First-principles data

Task: estimate the LAK on r2SCAN geometries result for a Ga atom (bonded to 5 O; 3.53 Å from the defect) at an O vacancy holding one H (charge -1; as H on metal; the missing O was bonded to 3 In and 1 Ga; nearest metals Ga at 1.7 Å, In at 2.0 Å, In at 2.4 Å, In at 2.7 Å and In at 2.9 Å) in indium gallium oxide (amorphous, 1 In per 1 Ga) (remark: such values missed their lab check; a learned potential made the glass; the structure isn't a minimum in HSE06; it may ionize in a larger cell; metals trap two of the electrons, and in HSE06 such forms are almost never as stable as charge +1).
Answer: gallium-71 quadrupolar coupling C_Q -20.5 MHz

Q: What does HSE06 on r2SCAN geometries give for a Ga atom (bonded to 4 O; 3.81 Å from the defect) at interstitial H (charge -1; as a hydroxyl; nearest metals Ga at 2.5 Å, In at 2.7 Å, Ga at 2.7 Å, Ga at 2.9 Å and Ga at 2.9 Å) in indium gallium oxide (amorphous, 1 In per 5 Ga) (remark: such values missed their lab check; a learned potential made the glass; metals trap two of the electrons, and in HSE06 such forms are almost never as stable as charge +1)?
A: The gallium-71 quadrupolar coupling C_Q is 13.6 MHz.